When the complex formed by C at the B position and O at the N position (CB–ON) in c-BN (charge +1, spin 1/2, about C3v symmetry, nucleus: N with 4 B at 1.54 to 1.56 Å, 3.72 Å from the atom with the most spin, mean of 3 alike) is calculated with r²SCAN on HSE06 geometries, the ¹⁴N quadrupole coupling constant e²qQ/h is 0.10 MHz and the site spin magnetisation (Voronoi-cell integration) is 0.008 electrons. We ran r²SCAN-D4/SMD//B3LYP-D4 on In–As bond scission in In(OH)2(H2O)-AsH2, a molecular model of InAs, via acidic hydrolysis with H3O⁺ in water (no further explicit waters, etchant at 1 mol/L, hydrolysis) (remark: this method missed its lab check; the change with temperature is unreliable; the metal has fewer neighbors than in many solids, so may react far more easily than its film; the metal may hold too few waters; with so few waters the barrier may be far off; ωB97M-V's barriers on metals are below measured ones) and found that its log10 k (Eyring, per bond, k in s⁻¹, 80 °C, 1 M etchant) is -3.5 and its log10 k (Eyring, per bond, k in s⁻¹, 160 °C, 1 M etchant) is -0.8. We ran r²SCAN with HSE06 band edges on interstitial Au (Au_i) in cubic Sc2O3 (with the pure elements as reservoirs) (remark: a lower state may be missing; not checked against measurements) and found that its energy of defect formation with the Fermi level at the gap centre is 5.67 eV and its thermodynamically stable charge state at E_F = E_VBM + E_g/2 is 1 e. We ran rev-vdW-DF2 on the band of the C-C stretch of CH bonded to two C and Pt (mixed with the bend of CH bonded to two C and Pt; C-C stretch of CH2 bonded to C and Ru; the 4th highest in wavenumber of 4 such; one mode per cell) at the reacting site after the step Pt(MeCp)Me3 → C9H15Pt* + H* (Pt(MeCp)Me3 dissociates at a C-H bond of the ring's methyl) on Ru(0001) with a (2×2) O adlayer at quarter-monolayer coverage in hcp hollows (1.0 nm² cell) (remark: such values missed their lab check in r2SCAN+rVV10; the product may have lower forms) and found that its ν̃_harm is 1209 1/cm. When W_i migration in MoP (space group #187) is calculated with PBEsol on r²SCAN geometries (remark: not checked against measurements; a lower path may be missing), the in-plane migration barrier, (001) plane is 0.49 eV, the upper limit on the migration energy for diffusion in all three dimensions is 0.77 eV, the formation energy of the highest transition state for W migration, referenced to bulk W is 8.62 eV and the activation energy for migration as a true interstitial, with no stop on a host atom's site is 0.45 eV. When S replacing O near the interface of amorphous HfO2 on a single MoS2 layer (1.4 Å into the amorphous HfO2 from interface 2, at a site bonded to 4 Hf) is calculated with TASK (remark: one site in one model; one charge is only metastable; includes a wider rearrangement of the stack; not converged with the cell's size; the same calculation in HSE06 missed its lab check), the thermodynamic charge transition level ε(+2/+1) relative to the valence band maximum of monolayer MoS2 is 1.94 eV. When a single aluminum adatom at an A-type step, with its square microfacet, on Rh(111) is calculated with PBEsol (remark: the same calculation in r2SCAN+rVV10 missed its lab check on barriers), the hop barrier on the terrace at the top of the step is 0.196 eV, the hop barrier for an adatom attached at the step's foot, moving along the step is 0.604 eV, the E_a for step descent by hopping (initial state at the upper step edge) is 0.481 eV, the step-edge (Ehrlich–Schwoebel) barrier for interlayer hopping, descent saddle minus terrace saddle is 0.421 eV, the exchange barrier for interlayer transport down the step, measured from the upper-edge site is 0.460 eV and the Ehrlich–Schwoebel barrier for exchange (step-descent saddle energy minus terrace saddle energy) is 0.400 eV. We ran LAK on r²SCAN geometries on a Ga atom (bonded to 4 O; 3.74 Å from the defect) at an O vacancy holding one H (charge +1; as H on metal; the missing O was bonded to 2 Ga and 1 Zn; nearest metals Ga at 1.9 Å, Ga at 1.9 Å, Zn at 2.3 Å, Zn at 3.6 Å and Zn at 3.7 Å) in amorphous mixed oxide of indium, gallium and zinc in the atomic proportions 1:4:1 (remark: such values missed their lab check; a learned potential made the glass) and found that its C_Q(⁷¹Ga) is 21.9 MHz. When a C atom (bonded to 3 H and O) of intact adsorbed MeOH on fluorinated rutile TiO2(110), with 5.2 terminal F and 5.2 bridging F per nm² (coverage 0.87 per nm²) is calculated with r²SCAN ΔSCF on r²SCAN+rVV10 geometries (remark: its lab check passed, but had no case like this; one of several forms of this termination; the surface is metastable, as it has a lower form), the E_B(C 1s) (adsorbate-free surface E_vac = 0, calibrated to one experimental line) is 292.93 eV. We ran HSE06 on r²SCAN geometries on a Zn atom (bonded to 4 O; 2.50 Å from the defect) at interstitial H (charge +1; as a hydroxyl; nearest metals Zn at 2.5 Å, Zn at 2.5 Å, Ga at 2.5 Å, In at 2.7 Å and In at 3.2 Å) in amorphous mixed oxide of indium, gallium and zinc in the atomic proportions 2:1:2 (remark: such values missed their lab check; a learned potential made the glass) and found that its ⁶⁷Zn quadrupolar coupling constant C_Q is 19.2 MHz. We ran HSE06 ΔSCF on r²SCAN geometries on the complex formed by Y at the La position and interstitial H (Y_La–H_i) in A-La2O3 (charge +1, atom: Y with 6 O at 2.17 to 2.55 Å and 1 H at 2.42 Å, part of the defect) (remark: such values missed their lab check, which had only other elements) and found that its Y 3d XPS chemical shift vs. Y on the La site (q = 0) is -0.08 eV. When an O atom (bonded to 1 Ga and 2 Zn; 3.01 Å from the defect) at an O vacancy (charge +2; the missing O was bonded to 1 Ga and 3 Zn; nearest metals Zn at 2.3 Å, Zn at 2.5 Å, Zn at 2.6 Å, Ga at 2.8 Å and Zn at 3.2 Å) in amorphous In-Ga-Zn oxide (In:Ga:Zn = 1:3:6) is calculated with r2SCAN (remark: such values missed their lab check; a learned potential made the glass; includes a lasting rearrangement of the glass), the ¹⁷O quadrupole coupling C_Q (eQV_zz/h) is 4.53 MHz and the η (EFG) is 0.60. We ran DD-RSH-CAM on Au at the Mg position (AuMg) in ordered Mg0.5Zn0.5O (space group #26) (an ordered alloy) and found that its distance between Au and its nearest neighbor O in the +3 charge state is 1.94 Å, its Δr(Au) from the lattice site, q = +3 is 1.19 Å, its distance between Au and its nearest neighbor O in the +2 charge state is 1.97 Å, its Δr(Au) from the lattice site, q = +2 is 0.46 Å, its distance between Au and its nearest neighbor O in the +1 charge state is 2.06 Å and its Δr(Au) from the lattice site, q = +1 is 0.27 Å. We ran r²SCAN with semicore states on a Ga atom (bonded to 4 O at 1.80 to 1.87 Å) in Ga2O3 (amorphous) (defect-free, quenched sample 7) (remark: such values missed their lab check; a learned potential made the glass) and found that its C_Q(⁷¹Ga) is 16.3 MHz. We ran r2SCAN on a regular In–O bond near the Al2O3/cation-terminated In0.5Ga0.5As(001) interface (0.5 Å into the amorphous Al2O3 from interface 1, the upper cation-terminated (001) face of In0.5Ga0.5As against Al2O3, total charge 0, reaction: among the atoms of In-O + HF, a step that breaks In-O and F-H and forms O-H) (remark: one path at one site in one model; a more direct path may be much lower; only H's modes are counted; not checked against measurements) and found that its forward-barrier shift from zero-point motion with hydrogen is 0.001 eV, its change in forward barrier height due to zero-point energy, deuterated is 0.001 eV, its change in reverse barrier height due to zero-point energy, H case is -0.076 eV, its ZPE(transition state) − ZPE(final state) for deuterium is -0.054 eV, its zero-point vibrational energy (ZPVE) correction to the energy of reaction, with H is 0.077 eV and its ΔE_ZPE (reaction, D) is 0.054 eV. We ran PBE0-D3(BJ)//ωB97X-D3(BJ) on the gas-phase dissociative ionization e⁻ + PH2(NMe2) → PH2 + NMe2⁺ (rearranged) + 2 e⁻ (remark: not checked against measurements) and found that its reaction threshold energy from thermochemistry at 0 K is 8.55 eV. When the band of the S-H stretch of hydrogen-bonded SH2 bonded to Zn (the lower in wavenumber of 2 such; one mode per cell) at the reacting site after the step S-H* + SiMe3(NMe2) → S-SiMe3* + HNMe2 on zinc-blende ZnS(110) slab bearing two intact H2S, one SH and one H for every three surface Zn atoms (1.2 nm² cell) is calculated with rev-vdW-DF2 (remark: not checked against measurements; the product may have lower forms), the I_IR per cell (E ⊥ surface) is 1.0 km/mol. We ran r²SCAN on r²SCAN+rVV10 geometries on a slab model of the tetragonal Hf0.5Zr0.5O2 (101) surface (P42/nmc, free-standing, 6 cation layers) (indexed on a 3.6 × 3.6 × 5.2 Å cell, Hf and Zr in alternate planes, bare, doped with 1 Ca for Hf and 1 O vacancy per 45 Å² cell, dopants in the middle layers) (remark: not checked against measurements; the doped film is only metastable; includes a rearrangement of a face) and found that its incorporation energy per Ca dopant from rocksalt CaO, with monoclinic HfO2 as by-product is -0.160 eV per Ca and its absolute change in vacuum-level offset upon doping is 0.31 eV. We ran ωB97X-D3(BJ) on gaseous Hf(Si(OSiH3)3)Cl3 and found that its permanent electric dipole moment (μ) is 3.69 D. We ran LDA on r²SCAN+rVV10 geometries on a short-circuited capacitor of wurtzite Al0.67Sc0.33N (0001) between a Pt(111) bottom electrode and a W(110) top electrode (8 cation planes thick, ordered alloy with zigzag chains of the rarer cation, fcc Pt and bcc W strained to fit the film, abrupt single-domain model, at the top electrode) (remark: the same calculation in r2SCAN+rVV10 missed its lab check; an electrode reconstructed; includes any change in the interface's bonding) and found that its electron barrier change ΔΦ_n upon polarization switching (away from the electrode minus toward it) is -0.35 eV. We ran r²SCAN+rVV10 on monoclinic P21/c Hf0.25Zr0.75O2 doped with 6.25% Si on the cation sites (stress-free, one quasi-random Zr23Hf7Si2O64 cell) and found that its mean static dielectric constant at fixed strain is 18.2, its smallest principal component of the clamped static dielectric tensor is 15.6, its middle eigenvalue of the static dielectric tensor at fixed strain is 18.6 and its highest principal static relative permittivity at constant strain is 20.5. We ran TASK on an ordinary Si-Si bond with an additional nitrogen atom close to the interface between SiO2 and Si0.5Ge0.5(001) coherently strained to Si (1.6 Å into the Si0.5Ge0.5 from interface 1) (remark: one site in one model; a metastable level in HSE06; its rebonding leaves an atom further out short of a bond; the same calculation in HSE06 missed its lab check) and found that its E(0/-1) − E_V, with E_V of Si0.5Ge0.5 is 0.08 eV. We ran r2SCAN on an O atom (bonded to 1 In, 1 Ga and 2 Zn; 3.05 Å from the defect) at interstitial H (charge +1; as a hydroxyl; nearest metals Ga at 2.3 Å, In at 2.5 Å, Ga at 2.8 Å, In at 2.9 Å and Zn at 3.0 Å) in amorphous mixed oxide of indium, gallium and zinc in the atomic proportions 5:1:3 (remark: such values missed their lab check; a learned potential made the glass; includes a lasting rearrangement of the glass) and found that its ¹⁷O quadrupole coupling C_Q (eQV_zz/h) is 3.77 MHz and its η (EFG) is 0.50. When the band of the Si-H stretch of SiH bonded to two Ge and Si (one mode per cell) at the reacting site after the step PH3(g) → PH2* + H* (at the two atoms of one dimer (bare Si and bare Si)) on clean Si0.25Ge0.75(001)-(2×1) surface (2.5 nm² cell) is calculated with PBEsol (remark: not checked against measurements; the product may have lower forms; rough, from few k-points), the in-plane infrared intensity I_x + I_y per cell is 14 km/mol. We ran r2SCAN on interstitial B in C (space group Fd-3m) (net spin 0 μB at charge -1 and 1 μB at charge -2, in a metastable form at charge -1) (remark: the same atoms are lower as another defect; one charge would lose its carrier to a band; such energies were too low in their lab check) and found that its vertical defect-to-conduction-band transition energy, initial charge -2 is 0.17 eV and its vertical transition energy for radiative hole capture, initial charge state -2 is 4.19 eV. When the reaction Si2Cl6* → 2 SiCl3* on Ni-terminated δ-Ni2Si(100) (axes b < a < c) precovered with 22.9 Ni per nm² (1.05 nm² cell) is calculated with harmonic transition-state theory on r²SCAN+rVV10//rev-vdW-DF2 (remark: the same calculation in rev-vdW-DF2 missed its lab check on clean surfaces' barriers; may include the slab's own magnetism; the path may rise further; only an estimate, as no saddle converged; may be too fast, as any rise to the separated fragments isn't counted; further bonds break past the saddle), the lg(k_fwd/s⁻¹) at 200 °C is 7.9, the lg(k_fwd/s⁻¹) at 300 °C is 8.7, the lg(k_fwd/s⁻¹) at 400 °C is 9.2 and the log10 of the reactive sticking probability at 300 °C is 0.0. We ran ωB97M-V with measured sublimation enthalpies and rev-vdW-DF2's formation energy of the solid on the reaction Co(acac)2(g) + 2 SiH2Cl2(g) → CoSi2(s) + 2 CH3CCH(g) + 2 HCHO(g) + 2 CO(g) + H2(g) + 4 HCl(g) (acac: acetylacetonate) (remark: this method missed its lab check) and found that its enthalpy of reaction at 298 K is 8.82 eV. We ran rev-vdW-DF2 on Ir(hfac)(ads) → Ir(CF3C(O)CC(CF3)O)(ads) + H(ads) on Ir(100) (hfac: hexafluoroacetylacetonate) and found that its carbon-hydrogen distance in the activated complex (bond being broken) is 1.48 Å, its imaginary frequency of the transition state (magnitude, rigid slab) is 844 1/cm, its net atomic Bader charges summed over the adsorbate in the transition state is -0.71 e and its ZPE correction to E_a,fwd is -0.16 eV. We ran ωB97X-D3(BJ) on the gas-phase formation of AlH2Cl and BH2Cl from AlHCl2 and BH3 via ligand exchange and found that its r(Al–Cl) of the reacting bond in the first reactant is 2.08 Å, its Mayer's bond order for the reacting aluminum-chlorine bond in the first-listed reactant is 1.23, its Al Hirshfeld charge (first reactant) is 0.54 e, its length of the boron–hydrogen bond that reacts in the second reactant is 1.20 Å, its Mayer bond order of the reacting B-H bond in the second reactant is 0.98 and its net atomic charge of B in the second reactant from Hirshfeld analysis is 0.18 e. When an O atom (bonded to 4 Zn at 1.91 to 2.14 Å) in amorphous In-Zn-O with In:Zn = 1:5 (defect-free, quenched sample 5) is calculated with LAK on r²SCAN geometries (remark: such values missed their lab check; a learned potential made the glass), the ¹⁷O quadrupole coupling C_Q (eQV_zz/h) is 2.69 MHz. We ran transition-state theory with Eckart tunneling on r²SCAN-D4//ωB97X-D3(BJ) on the gas-phase protolysis NiCp(NO) + CH3OH → Ni(CH3O)(NO) + CpH (remark: the same calculation in ωB97M-V missed its lab check on rates; spin-contaminated) and found that its log10 of the high-pressure-limit rate constant (cm³ molecule⁻¹ s⁻¹) at 100 °C is -27.4, its log10 of the high-pressure-limit rate constant (cm³ molecule⁻¹ s⁻¹) at 200 °C is -24.3, its log10 of the high-pressure-limit rate constant (cm³ molecule⁻¹ s⁻¹) at 300 °C is -22.3 and its log10 of the high-pressure-limit rate constant (cm³ molecule⁻¹ s⁻¹) at 400 °C is -20.9. We ran HSE06 on O interstitial near the amorphous HfO2/amorphous Al2O3 interface (5.8 Å into the amorphous HfO2 from interface 1, bonded to 3 Hf + 1 O at charge +2, bonded to 4 Hf at charge -2) (remark: one site in one model; this method missed its lab check) and found that its effective correlation energy U (negative for negative-U behavior), charge state +1 is -0.38 eV.